Within HSE06, Ca migration by the interstitial mechanism in 4H-SiC [P63mc] (path: the lowest for long-range travel within one plane, charge +2) (remark: a rival form or path lies close; not checked against measurements) is found to have a lowest principal value of the migration dipole tensor, P_saddle − ⟨P_ground⟩ with the ground state averaged over its orientations (positive when it dilates the lattice) of -1.5 eV, an intermediate principal value of the saddle-point elastic dipole tensor relative to the orientation-averaged ground state (positive = expansive) of 0.4 eV and a largest principal value of the saddle-point elastic dipole tensor relative to the orientationally averaged ground-state dipole tensor (positive for lattice expansion) of 22.2 eV.

He migration by the interstitial mechanism in monoclinic HfO2 [P21/c] (path: the lowest for long-range travel within one plane, charge 0) was studied in PBEsol (remark: not checked against measurements), where its lowest principal value of the migration dipole tensor, P_saddle − ⟨P_ground⟩ with the ground state averaged over its orientations (positive when it dilates the lattice) equals 1.2 eV, its intermediate principal value of the saddle-point elastic dipole tensor relative to the orientation-averaged ground state (positive = expansive) equals 6.7 eV and its largest principal value of the saddle-point elastic dipole tensor relative to the orientationally averaged ground-state dipole tensor (positive for lattice expansion) equals 9.8 eV.

S diffusing interstitially in alpha-Al2O3 (path: the lowest for long-range travel, charge -2) was studied in r2SCAN (remark: a rival form or path lies close; not checked against measurements), where its lowest principal value of the migration dipole tensor, P_saddle − ⟨P_ground⟩ with the ground state averaged over its orientations (positive when it dilates the lattice) equals -10.4 eV, its intermediate principal value of the saddle-point elastic dipole tensor relative to the orientation-averaged ground state (positive = expansive) equals -4.4 eV and its largest principal value of the saddle-point elastic dipole tensor relative to the orientationally averaged ground-state dipole tensor (positive for lattice expansion) equals 6.1 eV.

Within r2SCAN, Ag migration by the vacancy mechanism in Au [Fm-3m] (path: the lowest for long-range travel, on Au's site, paired with a vacancy of Au) (remark: a rival form or path lies close; the same calculation in PBEsol missed its lab check) is found to have a lowest principal value of the migration dipole tensor, P_saddle − ⟨P_ground⟩ with the ground state averaged over its orientations (positive when it dilates the lattice) of 0.6 eV, an intermediate principal value of the saddle-point elastic dipole tensor relative to the orientation-averaged ground state (positive = expansive) of 2.0 eV and a largest principal value of the saddle-point elastic dipole tensor relative to the orientationally averaged ground-state dipole tensor (positive for lattice expansion) of 5.9 eV.

H diffusing interstitially in MgO [Fm-3m] (path: the lowest for long-range travel, charge +1) was studied in r2SCAN (remark: a rival form or path lies close; not checked against measurements), where its lowest principal value of the migration dipole tensor, P_saddle − ⟨P_ground⟩ with the ground state averaged over its orientations (positive when it dilates the lattice) equals -6.4 eV, its intermediate principal value of the saddle-point elastic dipole tensor relative to the orientation-averaged ground state (positive = expansive) equals -2.4 eV and its largest principal value of the saddle-point elastic dipole tensor relative to the orientationally averaged ground-state dipole tensor (positive for lattice expansion) equals 7.4 eV.

Within r2SCAN, Au migration by the interstitial mechanism in C [Fd-3m] (path: the lowest for long-range travel, charge +1) (remark: this method missed its lab check) is found to have a lowest principal value of the migration dipole tensor, P_saddle − ⟨P_ground⟩ with the ground state averaged over its orientations (positive when it dilates the lattice) of -29.3 eV, an intermediate principal value of the saddle-point elastic dipole tensor relative to the orientation-averaged ground state (positive = expansive) of 11.3 eV and a largest principal value of the saddle-point elastic dipole tensor relative to the orientationally averaged ground-state dipole tensor (positive for lattice expansion) of 23.8 eV.

Within r2SCAN, In diffusing interstitially in cuprite (Cu2O) (path: the lowest for long-range travel, charge +1) (remark: a rival form or path lies close; not checked against measurements) is found to have a lowest principal value of the migration dipole tensor, P_saddle − ⟨P_ground⟩ with the ground state averaged over its orientations (positive when it dilates the lattice) of -10.3 eV, an intermediate principal value of the saddle-point elastic dipole tensor relative to the orientation-averaged ground state (positive = expansive) of -9.6 eV and a largest principal value of the saddle-point elastic dipole tensor relative to the orientationally averaged ground-state dipole tensor (positive for lattice expansion) of -2.7 eV.

H diffusing interstitially in zinc-blende ZnTe (path: the lowest for long-range travel, charge +1) was studied in PBEsol (remark: a rival form or path lies close; not checked against measurements), where its lowest principal value of the migration dipole tensor, P_saddle − ⟨P_ground⟩ with the ground state averaged over its orientations (positive when it dilates the lattice) equals -4.7 eV, its intermediate principal value of the saddle-point elastic dipole tensor relative to the orientation-averaged ground state (positive = expansive) equals -1.1 eV and its largest principal value of the saddle-point elastic dipole tensor relative to the orientationally averaged ground-state dipole tensor (positive for lattice expansion) equals -0.9 eV.